First-principles data

r2SCAN gives B4CaTa in No. 191 a modulus of rigidity (G) of 197 GPa and a Young's modulus (Y) of 445 GPa.

r2SCAN+rVV10 gives Cs4I2Te in No. 65 a modulus of rigidity (G) of 3 GPa and a Young's modulus (Y) of 7 GPa.

r2SCAN+rVV10 gives Ag2CoS4Sn in No. 82 a modulus of rigidity (G) of 16 GPa and a Young's modulus (Y) of 44 GPa.

r2SCAN predicts that Ga3Mg7 in No. 186 has a modulus of rigidity (G) of 17 GPa and a Young's modulus (Y) of 46 GPa.

r2SCAN predicts that Sr3La2Bi2Sc2O7 in I4/mmm has a modulus of rigidity (G) of 37 GPa and a Young's modulus (Y) of 96 GPa.

r2SCAN+rVV10 gives GaSiTe in No. 166 a modulus of rigidity (G) of 25 GPa and a Young's modulus (Y) of 60 GPa.

r2SCAN gives B4DyMn in No. 55 a modulus of rigidity (G) of 196 GPa and a Young's modulus (Y) of 439 GPa.

r2SCAN gives HfMg4N4 in No. 215 a modulus of rigidity (G) of 81 GPa and a Young's modulus (Y) of 204 GPa.

r2SCAN gives Ge31Si in No. 111 a modulus of rigidity (G) of 56 GPa and a Young's modulus (Y) of 133 GPa.

r2SCAN gives Mo2Tc5Ge2 in I4/mmm a modulus of rigidity (G) of 107 GPa and a Young's modulus (Y) of 284 GPa.

r2SCAN predicts that IrOsRe6 in No. 187 has a modulus of rigidity (G) of 227 GPa and a Young's modulus (Y) of 572 GPa.

r2SCAN predicts that BNiW in No. 189 has a modulus of rigidity (G) of 177 GPa and a Young's modulus (Y) of 450 GPa.